amorphous CaMgSi2O6, reaction Mg-O + HF → Mg-F + H-O of one molecule with one Mg-O bond, at one 1.92 Å bond picked as typical, with the attacked Mg bonded to 4 O, and the leaving O to 1 Si, 1 Mg and 1 Ca at angles of 128° and 133° to the bond / r²SCAN+rVV10 (remark: this method missed its lab check on reaction energies; a learned potential made the glass; other bonds change too; the search is unsure in glasses with a metal; the molecule falls apart with no barrier; the attacked bond doesn't fully break) / product-state energy with the free molecule plus empty glass as the zero of energy (negative = more stable): -0.46 eV
SiO2(101) surface (α-cristobalite) bearing 4.9 OH/nm² as single silanols, reaction O-ZnMe* + O3 → O-Zn(OOOMe)* (oxidant's insertion; following O-H* + ZnMe2 → O-ZnMe* + CH4; the grafted Zn is bonded to one O of the surface), 1.63 nm² slab cell / r²SCAN+rVV10 (remark: not checked against measurements) / E(product) − E(separated reactants): -2.77 eV
Ge(111):H (1 H per top Ge), etch step (*Ge)3GeH + Br2(g) → (*Ge)3GeBr + HBr(g) (Br2 replacing H), periodic slab with a lateral area of 1.25 nm² / RPBE//r²SCAN+rVV10 (remark: not checked against measurements) / net energy change from isolated reactants to isolated products: -1.67 eV
reaction Hf(CH3OH)(MeCp)2(NH2)* → Hf(MeCp)2(NH2)* + CH3OH* on Hf/N-terminated HfN(100) / rev-vdW-DF2 (remark: this method puts whole depositions too far uphill) / energy of reaction with all species adsorbed separately: -0.35 eV